At the r2SCAN level, Na2MgMoO5 (No. 129) (remark: the crystal is unstable) shows an oxidation limit against Mg of 2.44 V, a reduction limit against Mg of 1.54 V and a width of the voltage window against Mg of 0.90 V.